First-principles data

carbon (space group Fd-3m), N-H pair (N_C–H_i), charge 0, C3v symmetry, atom: the defect's H, with 1 C and 1 N as neighbours; r²SCAN; bond angle C-H-N: 179 degrees